First-principles data

| Crystal | System | Theory | Remark | Result |
|---|---|---|---|---|
| bilayer of GaSe-type Ga2SSe (Se-Ga-Ga-S from the bottom) on GaS midway between AbbA BaaB and AbbA CbbC stacking | stacking order: bottom → top, anions: uppercase, in-plane lattices: strained to match | HSE06-D3(BJ) on r2SCAN+rVV10 geometries | not checked against measurements; sensitive to the layer spacing, which this method didn't relax | energy relative to AbbA BaaB stacking 19.24 meV per unit cell |
| a bilayer of GaSe-type Ga2SSe (Se-Ga-Ga-S from the bottom) on GaSe-type Ga2SSe (S-Ga-Ga-Se from the bottom) in AbbA CbbC stacking | sites lettered from the bottom, anions in capitals | rev-vdW-DF2 | not checked against measurements; sensitive to the choice of valence shells | energy relative to AbbA BaaB stacking 2.03 meV per unit cell; interlayer distance between facing atomic planes 3.238 Å |